compound	case	method	remark	log10 of the rate constant of the reaction from the adsorbed state in s⁻¹ (250 °C)
methylated amorphous SiO2 (a model of SiOCH), with 2.8 Si-CH3 and 1.4 OH per nm²	reaction RuCpEt(CO)2 → Ru(C5H5)Et(CO)* + CO (RuCpEt(CO)2 = dicarbonyl(cyclopentadienyl)(ethyl)ruthenium) at a full inhibitor layer of acetic acid (bound by AcOH + OH* → C2H3O2* + H2O; 0.7 per nm²), 1.45 nm² cell, gas at 10 Pa	transition-state theory on ωB97M-V//r2SCAN+rVV10	not checked against measurements; from a constrained structure, not a true saddle; one patch of a glass that a learned potential made; the slab may have a lower form; with estimated vibrations	-6.2